Calculated properties

When Mn₂Co₂RhSb (P3̄m1) is calculated with r²SCAN, the magnetization M is 1.67 μ_B/atom.
We ran r²SCAN on MgTa₃C₄ (R3̄m) and found that its crystallographic density Dx is 11.28 g/cc, its E_coh per atom is 7.43 eV per atom and its DOS at EF is 0.255 per eV per atom.